Calculated properties

According to r2SCAN+rVV10, MgCu2Sb2 [P-4m2] has a calculated density of 6.08 g/cc, a cohesive energy Ec of 3.19 eV/atom and a total density of states (TDOS) at EF of 0.456 per eV per atom.